Calculated properties

GaMo₈Nb₂ in C2/m; r2SCAN; ΔEf: -0.04 eV per atom
PdRh₂Sc₄Zn in R3̄m; r2SCAN; unscreened Drude plasma frequency ħω_p: 4.97 eV; smallest principal value of unscreened ħω_p: 4.81 eV; energy of the lowest-lying plasmon: 12.58 eV; localised surface plasmon Q factor (−ε1/ε2) for 633 nm light: 0.22; solar absorptance αs (opaque): 40 %; VLT (10 nm film): 46 %
double perovskite Ba₂CaO₆Os; r2SCAN; magnitude of ms(Os) with SOC: 0.85 Bohr magnetons; total ms (with SOC): 1.92 μB per formula unit
Au₄PdZn in C2/m; r2SCAN (remark: metallic, and in good metals electrons carry most of the heat); Pugh's ductility index (B/G): 7.41; longitudinal speed of sound: 3.35 km s⁻¹; transverse elastic wave velocity vt: 1.13 km s⁻¹; average elastic wave velocity vm: 1.29 km s⁻¹; ΘD: 151 K; minimum lattice thermal conductivity κ_min: 0.48 W/(m·K)